First-principles data

Calculations on Re_W in 2H-tungsten diselenide with r2SCAN+rVV10 with HSE06 band edges yield a number of unpaired spins in charge state +1 of 0.00, a number of unpaired spins in charge state 0 of 1 and a number of unpaired spins in charge state -1 of 0.00.
With r2SCAN+rVV10 with HSE06 band edges, we obtain for Cd_Te in ordered Mg0.25Cd0.75Te (#215) (remark: further charges may be stable) a number of unpaired spins in charge state +2 of 0.00, a number of unpaired spins in charge state 0 of 0.00 and a number of unpaired spins in charge state -1 of 1.
Calculations on V_Ta in CsBa2Ta3O10 (#123) (1d position, fractional coordinates 0.5, 0.5, 0.5) with r2SCAN with HSE06 band edges yield a number of unpaired spins in charge state -1 of 0.00, a number of unpaired spins in charge state -4 of 1 and a number of unpaired spins in charge state -5 of 0.00.
With r2SCAN with HSE06 band edges, we obtain for a Rb antisite on the Li site in Rb2Li2SiO4 (P-1) (Wyckoff 2i, at 0.2 0.59 0.42 in direct coordinates) a number of unpaired spins in charge state +1 of 1 and a number of unpaired spins in charge state 0 of 0.00.
Calculations on Sr_Bi in Sr2Bi2O7 (#74) (4d position, fractional coordinates 0.25, 0.25, 0.75) with r2SCAN with HSE06 band edges (remark: further charges may be stable) yield a number of unpaired spins in charge state 0 of 1, a number of unpaired spins in charge state -1 of 0.00 and a number of unpaired spins in charge state -3 of 0.00.
Calculations on Al_Sc in pretulite (scandium phosphate) with r2SCAN with HSE06 band edges (remark: further charges may be stable) yield a number of unpaired spins in charge state +1 of 1 and a number of unpaired spins in charge state 0 of 0.00.
With r2SCAN with HSE06 band edges, we obtain for V_Ag in silver nitrate (AgNO3) (#161) (remark: further charges may be stable) a number of unpaired spins in charge state 0 of 1 and a number of unpaired spins in charge state -1 of 0.00.
Calculations on S vacancy in PtP2S6 (C2) (site 4c at 0.24 0.84 0.24) with r2SCAN+rVV10 with HSE06 band edges (remark: further charges may be stable) yield a number of unpaired spins in charge state +1 of 1, a number of unpaired spins in charge state 0 of 0.00 and a number of unpaired spins in charge state -1 of 1.
Calculations on V_N in Cs2Sn(NH2)6 (#147) with r2SCAN+rVV10 with HSE06 band edges yield a number of unpaired spins in charge state +1 of 0.00, a number of unpaired spins in charge state 0 of 1 and a number of unpaired spins in charge state -1 of 0.00.
Calculations on F on Se's site in MgGa2Se2S2 (R-3m) with r2SCAN+rVV10 with HSE06 band edges yield a number of unpaired spins in charge state +1 of 0.00, a number of unpaired spins in charge state 0 of 1 and a number of unpaired spins in charge state -1 of 0.00.
With r2SCAN with HSE06 band edges, we obtain for O vacancy in Ca4Ta2O9 (P21/c) (site 4e at 0.2 0.7 0.63) a number of unpaired spins in charge state +2 of 0.00, a number of unpaired spins in charge state +1 of 1, a number of unpaired spins in charge state 0 of 0.00 and a number of unpaired spins in charge state -1 of 1.
Calculations on N_Se in WMoSe2S2 (#187) with r2SCAN+rVV10 with HSE06 band edges yield a number of unpaired spins in charge state 0 of 1 and a number of unpaired spins in charge state -1 of 0.00.
With r2SCAN with HSE06 band edges, we obtain for Sb-site vanadium in Ba2NdSbO6 (#148) (remark: further charges may be stable) a number of unpaired spins in charge state +2 of 0.00, a number of unpaired spins in charge state 0 of 0.00, a number of unpaired spins in charge state -1 of 1, a number of unpaired spins in charge state -2 of 2 and a number of unpaired spins in charge state -4 of 2.
With r2SCAN+rVV10 with HSE06 band edges, we obtain for F_Se in germanium diselenide (GeSe2) (#43) (16b position, fractional coordinates 0.06, 0.13, 0.67) a number of unpaired spins in charge state +1 of 0.00, a number of unpaired spins in charge state 0 of 1 and a number of unpaired spins in charge state -1 of 0.00.
Calculations on V_Si in magnesium silicon phosphide (MgSiP2) (#33) with r2SCAN with HSE06 band edges (remark: further charges may be stable) yield a number of unpaired spins in charge state +2 of 0.00, a number of unpaired spins in charge state +1 of 1, a number of unpaired spins in charge state 0 of 0.00, a number of unpaired spins in charge state -3 of 1 and a number of unpaired spins in charge state -4 of 0.00.
With r2SCAN with HSE06 band edges, we obtain for V_O in La3InO6 (#36) (8b position, fractional coordinates 0.16, 0.01, 0.27) (remark: further charges may be stable) a number of unpaired spins in charge state +2 of 0.00, a number of unpaired spins in charge state +1 of 1 and a number of unpaired spins in charge state 0 of 0.00.